Computed values

adsorbate-free 2×1-reconstructed Si(001) surface in a 4-dimer simulation cell, reaction BH3(g) → BH2* + H* (dissociative adsorption) at the two atoms of one dimer (bare Si and bare Si), lateral cell area of 1.18 nm² | r2SCAN+rVV10 | zero-point correction to the activation barrier (from the adsorbed state) -0.05 eV | zero-point correction to the transition-state energy (relative to the separated reactants) 0.06 eV | zero-point correction to the adsorption energy before reaction 0.10 eV | zero-point correction to the reaction energy (from the separated reactants to the product) 0.07 eV